a free-standing (-101) film of 8 cation layers cut from monoclinic (P21/c) Hf0.5Zr0.5O2 (Hf and Zr in alternate planes, with 3 × (O replaced by 2 F) on each face per 35 Å² cell) was studied in r2SCAN+rVV10 (remark: not checked against measurements), where its layer-averaged bond length for cation layer 1 (layer 1 outermost, both faces averaged) equals 2.039 angstrom, its layer-averaged bond length for cation layer 2 (layer 1 outermost, both faces averaged) equals 2.144 angstrom, its layer-averaged bond length for cation layer 3 (layer 1 outermost, both faces averaged) equals 2.133 angstrom and its layer-averaged bond length for cation layer 4 (layer 1 outermost, both faces averaged) equals 2.134 angstrom. an unsupported 3-cation-layer ZrO2 (101) slab cleaved from the tetragonal P42/nmc phase (indexed on a 3.6 × 3.6 × 5.2 Å cell, with 4 H2O taken up on each face per 45 Å² cell) was studied in r2SCAN+rVV10 (remark: not checked against measurements), where its layer-averaged bond length for cation layer 1 (layer 1 outermost, both faces averaged) equals 2.128 angstrom and its layer-averaged bond length for cation layer 2 (layer 1 outermost, both faces averaged) equals 2.148 angstrom. Within r2SCAN+rVV10, a free-standing (100) film of 10 cation layers cut from tetragonal (P42/nmc) HfO2 (indexed on a 3.6 × 3.6 × 5.2 Å cell, bare) (remark: not checked against measurements; it may have no barrier to the lower form; only metastable) is found to have a layer-averaged bond length for cation layer 1 (layer 1 outermost, both faces averaged) of 2.125 angstrom, a layer-averaged bond length for cation layer 2 (layer 1 outermost, both faces averaged) of 2.123 angstrom, a layer-averaged bond length for cation layer 3 (layer 1 outermost, both faces averaged) of 2.165 angstrom, a layer-averaged bond length for cation layer 4 (layer 1 outermost, both faces averaged) of 2.145 angstrom and a layer-averaged bond length for cation layer 5 (layer 1 outermost, both faces averaged) of 2.153 angstrom.